Simulation summary

Task: estimate the PBEsol ΔSCF on r2SCAN+rVV10 geometries result for a surface Ti atom (bonded to 3 O, and to N of the adsorbate; 0.6 Å above the adsorbate-free surface's top heavy atom) beside intact adsorbed NH2 on TiN(111) with a complete O monolayer at the would-be N positions and 1/3 ML of H bound to O (θ = 1.08 nm⁻²) (remark: its lab check passed, but had no case like this; an idealized termination; its calibration, in a metal, may not carry over; at best metastable, as a reacted form is lower; a bond of the surface opens).
Answer: Ti 2p3/2 core-level binding energy (CLBE, Fermi-level reference, aligned to one measured peak) 455.76 eV

Task: estimate the r²SCAN result for a Ga atom (bonded to 4 O; 2.35 Å from the defect) at interstitial H (charge +1; as a hydroxyl; nearest metals Ga at 2.3 Å, In at 2.4 Å, Ga at 2.5 Å, Ga at 2.8 Å and In at 3.0 Å) in amorphous In-Ga-Zn oxide (In:Ga:Zn = 2:1:1) (remark: not checked against measurements; a learned potential made the glass; without the cell's charged background, about 0.2 eV higher per unit of positive charge; with the core hole its sign may differ).
Answer: initial-state ΔBE(Ga 1s) vs. the Ga mean in the defect-free film 0.21 eV and initial-state Ga 1s core-level binding energy shift relative to the same atom in the defect-free structure 0.35 eV